Calculated properties

Task: estimate the RPBE//rev-vdW-DF2 result for Mo(N(CH3)2)4 adsorbed on Mo(110) precovered with 9.1 CO per nm² (surface cell area 1.75 nm²) (remark: the same calculation in rev-vdW-DF2 missed its lab check on clean surfaces; an adsorbed state may be short-lived; it binds differently on the clean surface).
Answer: adsorption energy penalty vs. the clean surface (positive = weaker binding) 0.39 eV